Computed values

PBEsol run on Ru2Al3 [I4/mmm], randomly placed Ru atoms on Al sites, 6.0 per 100 lattice sites, or 10% of the Al sites, begun with parallel moments (remark: some moments ended antiparallel, which may not be the lowest order) finished: magnetic moment magnitude averaged over atoms = 0.02 μB, maximum magnitude of the on-site magnetic moment = 1.24 μB